Formula & Space group & System & Theory & Remark & ΔE$_{sub}$ [eV] \\
\hline
RbCrCl$_3$ & C2/c & iron atom occupying a chromium lattice site (Fe$_\text{Cr}$) (site 2 of 2), 1 of 8 replaced & MACE-MPA-0 (machine-learned potential) & not the ground state & 0.67 \\
ordered YZn$_2$Ga$_{0.5}$Al$_{1.5}$ & P$\bar{4}$m2 & tin atom occupying a gallium lattice site (Sn$_\text{Ga}$), 1 of 4 replaced & HSE06 & - & 0.44 \\
Y$_2$AgZn$_3$Ga$_4$ & P$\bar{4}$m2 & cadmium atom occupying a zinc lattice site (Cd$_\text{Zn}$) (4-fold site), 1 of 12 replaced & LDA & doubtful: it includes the strain energy of another functional's geometry & 0.26 \\
monoclinic ZnWO$_4$ & - & selenium atom occupying an oxygen lattice site (Se$_\text{O}$) (2-fold site), 1 of 16 replaced & PBEsol & - & 3.89 \\
Ag2CdSiS4 & Pmn21 & Se substituting for S (site 1 of 3), 1 in 16 & r2SCAN & - & 0.34 \\
Au$_3$Ag$_2$In$_3$ & C2/m & tin atom occupying an indium lattice site (Sn$_\text{In}$) (next to 4 Ag and 6 Au), 1 of 9 replaced & WC & doubtful: it includes the strain energy of another functional's geometry & 0.16 \\
hexagonal-diamond Ge & - & substitutional bismuth impurity (Bi$_\text{Ge}$), 1 of 48 replaced & HSE06 & doubtful: it includes the strain energy of another functional's geometry & 1.50 \\
MnPd$_{12}$Au$_3$ & P4/mmm & copper atom occupying a palladium lattice site (Cu$_\text{Pd}$) (site 5 of 5), 1 of 24 replaced & r2SCAN & - & -0.16 \\
Sr3MgAl8 & R3m & Tl substituting for Al (site 2 of 4), 1 in 32 & r2SCAN & - & 0.16 \\
1T-VSe$_2$ & P$\bar{3}$m1 & phosphorus atom occupying a selenium lattice site (P$_\text{Se}$), 1 of 18 replaced & MACE-MPA-0 (machine-learned potential) & doubtful: it includes the strain energy of another functional's geometry & 0.92 \\
BaGe$_7$P$_{12}$ & R$\bar{3}$ & tellurium atom occupying a phosphorus lattice site (Te$_\text{P}$) (site 1 of 2), 1 of 24 replaced & MS0 & doubtful: it includes the strain energy of another functional's geometry & 1.62 \\
Cu3Au-type MnNi$_3$ & - & indium atom occupying a manganese lattice site (In$_\text{Mn}$), 1 of 8 replaced & PBEsol & - & 0.25 \\
ordered Mg$_{0.5}$Cd$_{0.25}$Zn$_{0.25}$Se & P3m1 & antimony atom occupying a cadmium lattice site (Sb$_\text{Cd}$), 1 of 4 replaced & PBEsol & - & 2.54 \\
KZnP & P6$_3$/mmc & arsenic atom occupying a phosphorus lattice site (As$_\text{P}$), 1 of 8 replaced & r2SCAN & - & -0.01 \\
ThIn$_2$PbTe$_4$ & P2/m & cadmium atom occupying an indium lattice site (Cd$_\text{In}$) (site 1 of 2), 1 of 8 replaced & r²SCAN+rVV10 & - & 0.75 \\
MgZnAl4O8 & R3m & F substituting for O (next to 2 Al, 1 Mg and 1 Zn), 1 in 16 & r2SCAN & - & 2.67 \\
Ca$_3$Rh$_8$In & R3m & platinum atom occupying a rhodium lattice site (Pt$_\text{Rh}$) (site 2 of 4), 1 of 32 replaced & r²SCAN+SOC & doubtful: it includes the strain energy of another functional's geometry & -1.01 \\
HfAlC$_2$ & P4/mmm & zinc atom occupying an aluminum lattice site (Zn$_\text{Al}$), 1 of 8 replaced & SCAN+rVV10 & doubtful: it includes the strain energy of another functional's geometry & 2.24 \\
ordered Sn$_{0.0625}$Ge$_{0.375}$Si$_{0.5625}$ & Pm & phosphorus atom occupying a silicon lattice site (P$_\text{Si}$) (site 1 of 9), 1 of 18 replaced & r2SCAN & - & 0.38 \\
Gd$_2$Ni$_{12}$As$_7$ & P$\bar{6}$ & lutetium atom occupying a gadolinium lattice site (Lu$_\text{Gd}$) (15-fold site), 1 of 4 replaced & r2SCAN & - & 0.18 \\
Sn$_2$Ge$_9$Si & P3m1 & gallium atom occupying a tin lattice site (Ga$_\text{Sn}$) (site 1 of 2), 1 of 8 replaced & LDA & doubtful: it includes the strain energy of another functional's geometry & -0.32 \\
ordered Hf$_{0.5}$Ti$_{0.5}$Te$_2$ & P2/m & lutetium atom occupying a hafnium lattice site (Lu$_\text{Hf}$), 1 of 4 replaced & optB88-vdW & - & -0.58 \\
YbBO$_3$ & R$\bar{3}$c & gallium atom occupying a boron lattice site (Ga$_\text{B}$), 1 of 8 replaced & r2SCAN & - & 3.07 \\
Ru2Pt3 & R-3m & Au substituting for Pt (next to 12 Pt), 1 in 21 & PET-OMAD-S (machine-learned potential) & - & 0.33 \\
Ga5AlP2Sb4 & P3m1 & Cd substituting for Al, 1 in 4 & LDA & doubtful: it includes the strain energy of another functional's geometry & 0.84 \\
MgLa$_2$Zn$_4$In$_3$ & C222 & silver atom occupying an indium lattice site (Ag$_\text{In}$) (4-fold site), 1 of 9 replaced & HSE06 & doubtful: it includes the strain energy of another functional's geometry & 0.86 \\
Hf$_2$InN & P6$_3$/mmc & zirconium atom occupying a hafnium lattice site (Zr$_\text{Hf}$), 1 of 16 replaced & PBEsol & - & -0.19 \\
MgPt$_5$P & P4/mmm & silver atom occupying a magnesium lattice site (Ag$_\text{Mg}$), 1 of 4 replaced & SCAN & doubtful: it includes the strain energy of another functional's geometry & 3.54 \\
MnIr$_2$Co & P4/mmm & iron atom occupying a manganese lattice site (Fe$_\text{Mn}$), 1 of 8 replaced & BEEF-vdW & doubtful: it includes the strain energy of another functional's geometry & 0.35 \\
ordered Si$_{0.5}$Sn$_{0.5}$ & Pmna & aluminum atom occupying a tin lattice site (Al$_\text{Sn}$), 1 of 16 replaced & r2SCAN & - & -0.23 \\
Y$_4$Ge$_2$N & I4/mmm & silicon atom occupying a germanium lattice site (Si$_\text{Ge}$), 1 of 10 replaced & HSE06 & doubtful: it includes the strain energy of another functional's geometry & 0.36 \\
L12 Pt3Sn & Pm-3m & Re substituting for Sn, 1 in 8 & PET-OMat-S (machine-learned potential) & - & 2.11 \\